Compound	Space group	Case	Theory	Remark	Energy of defect formation with the Fermi level at the gap centre [eV]	Energetically most favorable charge state, Fermi level halfway between VBM and CBM [e]
tetragonal ordered Ga0.5Al0.5Sb	No. 115	Mo dopant on an Al site, ordered compound, μi set to the pure elements	r2SCAN+rVV10 with HSE06 band edges	not checked against measurements	3.03	1
cubic Y2O3	Ia-3	interstitial Co, with the pure elements as reservoirs	rev-vdW-DF2 with HSE06 band edges	a lower state may be missing; not checked against measurements	2.70	1